DFT results

formula & symmetry & theory & remark & result \\
\hline
orthorhombic BaPb$_3$Te$_4$ & Cmmm & LDA & - & orientationally averaged effective hole mass (harmonic average) 0.359 m_e \\
trigonal CdZn$_7$S$_6$Se$_2$ & P3m1 & PBEsol & - & orientationally averaged effective hole mass (harmonic average) 0.377 m_e; G$_{VRH}$ 29.68 GPa; VRH-averaged elastic modulus E 78.24 GPa; elastic tensor component C$_{11}$ 112.6 GPa; elastic tensor component C$_{12}$ 54.59 GPa \\
trigonal W$_4$Se$_5$Te$_3$ & P3m1 & optB86b-vdW & doubtful & orientationally averaged effective hole mass (harmonic average) 1.247 m_e \\
tetragonal Li$_2$GaScO$_4$ & I$\bar{4}$ & LDA+U & doubtful & orientationally averaged effective hole mass (harmonic average) 4.953 m_e \\
Zn2Ga3ScO8 & R-3m & r²SCAN & - & orientationally averaged effective hole mass (harmonic average) 1.506 m_e \\
tetragonal Li$_2$TlI$_3$ & P$\bar{4}$m2 & SCAN & doubtful & orientationally averaged effective hole mass (harmonic average) 1.152 m_e \\
trigonal K$_2$PbSnAs$_2$ & P3m1 & PBEsol & - & orientationally averaged effective hole mass (harmonic average) 0.340 m_e; G$_{VRH}$ 15.22 GPa; VRH-averaged elastic modulus E 38.07 GPa; elastic tensor component C$_{11}$ 52.07 GPa; elastic tensor component C$_{12}$ 17.17 GPa \\
monoclinic Ba$_4$FeCoO$_6$ & C2/m & r2SCAN+rVV10 & doubtful & orientationally averaged effective hole mass (harmonic average) 0.685 m_e \\
MgGeN2 & R-3m & r²SCAN & - & orientationally averaged effective hole mass (harmonic average) 0.684 m_e \\
rhombohedral H$_4$SnNI$_3$ & R3 & r2SCAN+rVV10 & - & orientationally averaged effective hole mass (harmonic average) 0.273 m_e \\
hexagonal Na$_2$SeS & P6$_3$mc & LDA & doubtful & orientationally averaged effective hole mass (harmonic average) 0.578 m_e \\
NaZnP & P63/mmc & PBEsol & - & orientationally averaged effective hole mass (harmonic average) 0.202 m_e; G$_{VRH}$ 30.03 GPa; VRH-averaged elastic modulus E 73.61 GPa; elastic tensor component C$_{11}$ 152.8 GPa; elastic tensor component C$_{12}$ 51.36 GPa \\
tetragonal BeSiBi$_2$ & I$\bar{4}$2d & HSE06 & - & orientationally averaged effective hole mass (harmonic average) 0.090 m_e \\
monoclinic In$_2$Ga$_2$TeS$_5$ & Cm & HSE06+D3(BJ) & - & orientationally averaged effective hole mass (harmonic average) 0.472 m_e; G$_{VRH}$ 23.37 GPa; VRH-averaged elastic modulus E 59.23 GPa; highest Γ-point phonon frequency of the simulation cell 405.5 cm⁻¹; InGaTe$_3$–InGaS$_3$ mixing energy (Cmc21 endmembers as reference) 15.68 meV per atom; ν (Hill average) 0.267 \\
rhombohedral In$_3$AlS$_6$ & R3 & MS-PBEl & - & orientationally averaged effective hole mass (harmonic average) 0.718 m_e \\
Rb2Li4PSb & Pmm2 & PBEsol & doubtful & orientationally averaged effective hole mass (harmonic average) 0.360 m_e \\
monoclinic LuAlSi$_2$O$_7$ & C2 & r2SCAN+D3(BJ)-ATM & doubtful & orientationally averaged effective hole mass (harmonic average) 2.776 m_e \\
HfZrTiTeS5 & P1 & r2SCAN+D3(BJ) & - & orientationally averaged effective hole mass (harmonic average) 0.332 m_e; highest Γ-point phonon frequency of the simulation cell 331.1 cm⁻¹; HfZrTiS$_6$–HfZrTiTe$_6$ mixing energy (P312 endmembers as reference) 11.67 meV per atom \\
orthorhombic Ca$_2$SnTe$_3$ & Immm & r²SCAN & - & orientationally averaged effective hole mass (harmonic average) 0.305 m_e \\
trigonal Li$_2$BaSrSb$_2$ & P$\bar{3}$m1 & AM05 & - & orientationally averaged effective hole mass (harmonic average) 0.171 m_e; G$_{VRH}$ 25.41 GPa; VRH-averaged elastic modulus E 60.53 GPa; elastic tensor component C$_{11}$ 75.20 GPa; elastic tensor component C$_{12}$ 12.91 GPa \\
tetragonal gallium orthotantalate & I4$_1$md & HLE17 & - & orientationally averaged effective hole mass (harmonic average) 2.163 m_e \\
monoclinic Li$_2$SrBr$_4$ & C2/m & r2SCAN+D3(BJ)-ATM & - & orientationally averaged effective hole mass (harmonic average) 1.301 m_e \\
Ca2SeF2 & I4/mmm & PBEsol & - & orientationally averaged effective hole mass (harmonic average) 0.682 m_e; G$_{VRH}$ 28.64 GPa; VRH-averaged elastic modulus E 74.91 GPa; elastic tensor component C$_{11}$ 140.8 GPa; elastic tensor component C$_{12}$ 24.79 GPa \\
rhombohedral HfZr$_3$F$_8$ & R3m & r2SCAN+D3(BJ) & - & orientationally averaged effective hole mass (harmonic average) 1.005 m_e \\